Compound	Space group	System	Theory	Remark	Result
Hf<sub>2</sub>Co<sub>3</sub>Ge	-	(10-10)-oriented film, film thickness ~9 Å, plane indexed on the ordered lattice, Mn replacing the outermost Co atoms	HISS	-	density of states within about 0.2 eV of the Fermi level 0.235 states/eV per atom; spin polarisation near the Fermi level 2.06 %; largest spin moment on one atom 4.295 μB
(100) KNaCdSnS<sub>4</sub> surface	No. 82	film thickness 13.9 Å	SCAN+rVV10	doubtful: it includes the strain energy of another functional's geometry	surface energy 0.41 J/m²
(100) Hf<sub>2</sub>Co<sub>2</sub>Au surface	No. 127	film thickness 10.4 Å	DFT-LDA	-	density of states within about 0.2 eV of the Fermi level 1.015 states/eV per atom
(101) Ag<sub>4</sub>Sn surface	No. 87	film thickness 10.6 Å	DFT-LDA	-	density of states within about 0.2 eV of the Fermi level 0.297 states/eV per atom
(100) In<sub>2</sub>AlAs<sub>2</sub>Sb surface	No. 119	film thickness 10.8 Å	HSE	-	electron affinity 3.98 eV
SrTiP2O8	C2/c	substitutional germanium impurity at the phosphorus site (Ge_P), substituted fraction x = 1/8	r²SCAN	-	substitution energy 5.34 eV
ScCu5	F-43m	neutral Sc vacancy, 48-atom cell	GGA-PBEsol	-	density of states within about 0.4 eV of the Fermi level 0.530 states/eV per atom
V<sub>4</sub>Mo<sub>3</sub>Co	No. 123	W<sub>Mo</sub> center (8-fold site), 1 of 12 replaced	N12	doubtful: it includes the strain energy of another functional's geometry	substitution energy 0.10 eV
SrAuBi	No. 194	As<sub>Bi</sub> center, 1 of 8 replaced	GGA-PBEsol	-	theoretical gap between filled and empty levels 0.000 eV
ZnHg2SeTe2	C2	-	RS-DDH	doubtful: the step to a band edge, which was taken from another method's bands, may not hold here	theoretical band gap 1.79 eV
Ba<sub>2</sub>MgGa<sub>4</sub>Al<sub>3</sub>	No. 21	Pb<sub>Ga</sub> center (site 3 of 3), 1 of 12 replaced	GGA-PBEsol	-	density of states within about 0.4 eV of the Fermi level 0.296 states/eV per atom
Mg<sub>2</sub>CuPt<sub>11</sub>Ga<sub>2</sub>	No. 107	middle dopant pair	GGA-PBEsol	-	density of states within about 0.4 eV of the Fermi level 0.637 states/eV per atom; interaction energy of the pair (negative for attraction) -0.446 eV
ScHfPtPd	No. 216	Sc<sub>Hf</sub><sup>0</sup> center, calculated in a cell of 32 atoms	GGA-PBEsol	-	density of states within about 0.4 eV of the Fermi level 0.803 states/eV per atom
Ga<sub>4</sub>BAs<sub>5</sub>	No. 82	Bi<sub>As</sub> center (next to 4 Ga), 1 of 15 replaced	r²SCAN	-	theoretical widest gap near the Fermi level 1.127 eV; theoretical gap between filled and empty levels 1.127 eV
CrSb<sub>3</sub>SeS<sub>7</sub>	No. 160	-	rev-vdW-DF2	-	volume 22.8 Å³ per atom
Mg2AlGa3Ge2N8	Cm	-	PET-OMAD-S (machine-learned potential)	-	volume 11.6 Å³ per atom
Ca<sub>3</sub>GaO	No. 221	Si<sub>Ga</sub> center, 1 of 7 replaced	GGA-PBEsol	-	density of states within about 0.4 eV of the Fermi level 0.534 states/eV per atom
(10-10) WNi<sub>2</sub> surface	No. 191	film thickness 3.5 Å	r²SCAN	-	net moment 0.62 μB per atom
Ti<sub>2</sub>TaNb<sub>3</sub>Mo<sub>10</sub>	No. 47	-	GGA-PBEsol	-	theoretical band gap 0.00 eV
Cs2Al2P2S	C2/m	(110) surface, 11.2 Å film	r²SCAN+rVV10+SOC	-	electron affinity 0.94 eV
Ga2SiS	I-42d	(110) surface, 7.8 Å film	HISS	doubtful: it includes the strain energy of another functional's geometry	surface energy 0.79 J/m²
Cu<sub>6</sub>SnO<sub>8</sub>	No. 225	V<sub>Cu</sub><sup>0</sup> center, calculated in a cell of 30 atoms	DFT-LDA	-	density of states within about 0.4 eV of the Fermi level 0.418 states/eV per atom
As<sub>8</sub>Te<sub>3</sub>	No. 12	V<sub>As</sub><sup>0</sup> center (site 3 of 4), calculated in a cell of 33 atoms	rev-vdW-DF2	-	density of states within about 0.4 eV of the Fermi level 0.383 states/eV per atom
GaSF	No. 156	freestanding sheet, 1L nanosheet	rVV10	doubtful	ionization potential 7.13 eV
A15 V<sub>3</sub>Pd	-	Ni<sub>V</sub> center, 1 of 24 replaced	HSE	-	density of states within about 0.4 eV of the Fermi level 0.782 states/eV per atom
HfTi<sub>2</sub>B<sub>4</sub>	No. 71	Nb<sub>Ti</sub> center, 1 of 10 replaced	optB88-vdW	-	density of states within about 0.4 eV of the Fermi level 0.343 states/eV per atom
BN	F-43m	Mn substituting for B, 1 in 27	PBEsol+SOC	-	net spin moment of the cell 3.998 μB; largest orbital moment on one atom, in size 0.005 μB
Rh<sub>3</sub>Pb	No. 69	-	PET-MAD-S 1.6 (machine-learned potential)	-	volume 15.7 Å³ per atom
(10-10) MgFe<sub>2</sub> surface	No. 194	film thickness 12.4 Å	HSE12	-	theoretical band gap 0.00 eV
(100) Pu<sub>2</sub>Rh<sub>2</sub>In surface	No. 127	film thickness 11.1 Å	r²SCAN	-	net moment 2.05 μB per atom
NbMoO5	P4/nmm	F substituting for O (next to 1 Nb), 1 in 20	PBEsol+DMFT	-	largest lasting moment of a d shell in the paramagnet 0.515 μB; largest instantaneous moment of a d shell 1.617 μB
(11-20) Ru<sub>6</sub>Pt surface	No. 166	film thickness 5.4 Å	PET-OMAD-S (machine-learned potential)	-	surface energy 3.01 J/m²